[TiF3(OH)(H2O)2]- (solvent: water) (geometry: octahedral, multiplicity: 2) was studied in B3LYP-D4/C-PCM with 12 explicit outer waters, where its average Ti–F bond length equals 1.945 Å, its average Ti–OH bond length equals 1.995 Å, its average titanium–water bond length equals 2.254 Å, its number of solute–outer water hydrogen bonds with the solute as donor equals 5 and its number of solute–outer water hydrogen bonds with the solute as acceptor equals 6.